Computed values

| Crystal | Symmetry | Method | Result |
|---|---|---|---|
| MgY₂Sr | No. 99 | DFT-r2SCAN | mean Bader charge (Sr) 1.02 e; mean Bader charge (Mg) -1.05 e |
| Sn₂InTlBr₆ | No. 146 | r²SCAN+rVV10 | mean Bader charge (Tl) 0.71 e; mean Bader charge (In) 0.74 e; mean Bader charge (Sn) 1.16 e; mean Bader charge (Br) -0.63 e |
| TiV8Mo3 | P3m1 | DFT-r2SCAN | mean Bader charge (Ti) 1.27 e; mean Bader charge (V) 0.01 e; mean Bader charge (Mo) -0.46 e |
| ZnRh₅Ca₂Si₂ | No. 127 | DFT-r2SCAN | mean Bader charge (Ca) 1.34 e; mean Bader charge (Rh) -0.92 e; mean Bader charge (Zn) 0.26 e; mean Bader charge (Si) 0.82 e |
| ZnPd₅Nb | No. 123 | DFT-r2SCAN | mean Bader charge (Nb) 1.55 e; mean Bader charge (Pd) -0.39 e; mean Bader charge (Zn) 0.41 e |
| ZnRhLa | No. 189 | DFT-r2SCAN | mean Bader charge (La) 1.36 e; mean Bader charge (Rh) -1.27 e; mean Bader charge (Zn) -0.09 e |
| CaAuSi | P63/mmc | DFT-r2SCAN | mean Bader charge (Ca) 1.46 e; mean Bader charge (Au) -1.46 e; mean Bader charge (Si) 0.00 e |
| ZnAuFe | No. 129 | DFT-r2SCAN | mean Bader charge (Fe) 0.10 e; mean Bader charge (Au) -0.40 e; mean Bader charge (Zn) 0.30 e |
| Al₂Fe₄Mn₂C | No. 123 | DFT-r2SCAN | mean Bader charge (Mn) 0.38 e; mean Bader charge (Fe) -0.30 e; mean Bader charge (Al) 0.99 e; mean Bader charge (C) -1.54 e |
| Ga₄Co | No. 166 | DFT-r2SCAN | mean Bader charge (Co) -0.60 e; mean Bader charge (Ga) 0.15 e |
| Ca₂PoI₂ | No. 164 | r²SCAN+rVV10 | mean Bader charge (Ca) 1.49 e; mean Bader charge (Po) -1.44 e; mean Bader charge (I) -0.77 e |
| BiAuPtBaSb | No. 11 | r²SCAN+rVV10 | mean Bader charge (Ba) 1.33 e; mean Bader charge (Pt) -1.08 e; mean Bader charge (Au) -0.66 e; mean Bader charge (Bi) 0.30 e; mean Bader charge (Sb) 0.11 e |